DFT results

| Crystal | Symmetry | Theory | Volume [Å³/atom] |
|---|---|---|---|
| La₄InSnGe₄ | P4/m | DFT-PBE | 26.7 |